DFT results

compound  space group  system  theory  result
NiCuAl4  P-3m1  neutral Cu vacancy, 24-atom cell  r²SCAN  electronic DOS in a window of about ±0.4 eV centered on the Fermi energy 0.372 states/eV per atom
(001)-oriented MgGaAs surface  C2  22.5 Å film  rMGGAC  ionisation energy 3.60 eV
TiWO5  Cm  -  HSE06  volume per atom 13.1 Å3/atom
SnGe  P-1  neutral V_Ge defect (site 3 of 3), 24-atom cell  HSE06  electronic DOS in a window of about ±0.4 eV centered on the Fermi energy 0.141 states/eV per atom